First-principles data

We ran DFT-PBEsol on diffusion of the interstitial B along the coincidence interface of Al3Sc(111) with Ta-terminated WC-type TaN(0001) (surface cell ratio 1:4, misorientation 0°, ε1 = -1.6% and ε2 = -1.6% in TaN) (remark: the same calculation in r2SCAN missed its lab check; an idealized interface) and found that its energy of the defect at the boundary minus that of the same defect in bulk Al<sub>3</sub>Sc is -0.91 eV.

We ran RPBE on diffusion of the pair of substitutional Cu and a vacancy on Al sites along the Σ5 (310)[001] symmetric tilt grain boundary in L12 Al3Sc (remark: not checked against measurements) and found that its energy of the defect at the boundary minus that of the same defect in bulk Al<sub>3</sub>Sc is -1.45 eV.